Crystal, Symmetry, System, Theory, Remark, Principal ¹³⁹La hyperfine value (smallest in size) [MHz], Principal ¹³⁹La hyperfine value (middle in size) [MHz], Principal ¹³⁹La hyperfine value (largest in size) [MHz]
hexagonal La2O3, "P-3m1, trigonal", "H-Ge pair (H_i–Ge_La), charge +1, spin 1/2, about Cs symmetry, nucleus: La with 7 O at 2.33 to 2.75 Å and 1 H at 2.88 Å, 4.03 Å from the atom with the most spin, mean of 2 alike", HSE06, this charge is never the stable one; the isotropic part lacks core polarization, 12.2, 12.7, 16.6
HfSiO4, I41/amd, "La on Hf's site next to interstitial H, charge -1, spin 1/2, about C1 symmetry, nucleus: La with 8 O at 2.31 to 2.50 Å and 1 H at 2.62 Å, part of the defect, 2.62 Å from the atom with the most spin", HSE06, this charge is never the stable one; the isotropic part lacks core polarization, -18.5, -19.3, -20.2
α-Al2O3, -, "La-C pair (La_Al–C_Al), charge +2, spin 1/2, about C1 symmetry, nucleus: La with 11 O at 2.14 to 3.05 Å, part of the defect, 2.14 Å from the atom with the most spin", HSE06, the isotropic part lacks core polarization, 27.8, 28.7, 232